Computed values

formula & space group & case & method & result & lab value \\
\hline
SnHfW₂S₈ & C2/m, #12 & - & DFT-PBEsol & lattice constant a 11.93 Å; lattice constant b 6.583 Å; lattice constant c 7.550 Å; density 6.120 g/cm³; mean distance to the nearest neighbour 2.430 Å; β of the conventional cell 122.5 ° & - \\
Na3SbO4 & P-43n & -1% biaxial strain in the (111) plane & DFT-r2SCAN & lattice constant a 6.184 Å; density 3.579 g/cm³; mean distance to the nearest neighbour 2.053 Å; shortest distance from Sb to its first shell of neighbours 1.891 Å; longest distance from Sb to its first shell of neighbours 1.892 Å & - \\
TiTaAl2 & P3m1 & +2.4% biaxial strain in the (0001) plane & DFT-PBE & lattice constant a 3.011 Å; lattice constant c 27.15 Å; density 6.609 g/cm³; mean distance to the nearest neighbour 2.837 Å; shortest distance from Al to its first shell of neighbours 2.806 Å; longest distance from Al to its first shell of neighbours 3.011 Å & - \\
body-centered tetragonal ZnO & - & - & DFT-PBE & lattice constant a 5.623 Å; lattice constant c 3.287 Å; density 5.202 g/cm³; mean distance to the nearest neighbour 1.971 Å; shortest distance from Zn to another atom 1.971 Å & ZnO (zincite, P63mc): density = 5.67 g/cm³ \\
Zr₅HfN₆ & C2/m, #12 & - & DFT-PBEsol & lattice constant a 5.565 Å; lattice constant b 9.644 Å; lattice constant c 5.563 Å; density 8.478 g/cm³; mean distance to the nearest neighbour 2.251 Å; β of the conventional cell 109.5 ° & - \\
ordered Ge₀.₂₅Si₀.₇₅O₂ & Cmmm, #65 & (001) biaxial strain, ε = +2.4% & DFT-PBEsol & lattice constant a 6.130 Å; lattice constant b 6.178 Å; lattice constant c 5.409 Å; density 4.619 g/cm³; mean distance to the nearest neighbour 1.778 Å; shortest distance from O to its first shell of neighbours 1.762 Å & - \\
WGdBC & Pnma, #62 & - & PBE+U & lattice constant a 5.712 Å; lattice constant b 3.821 Å; lattice constant c 10.64 Å & - \\
C₃Si & P3m1, #156 & - & DFT-PBEsol & lattice constant a 2.808 Å; lattice constant c 4.718 Å; density 3.305 g/cm³; mean distance to the nearest neighbour 1.644 Å; shortest distance from Si to its first shell of neighbours 1.785 Å; longest distance from Si to its first shell of neighbours 1.903 Å & - \\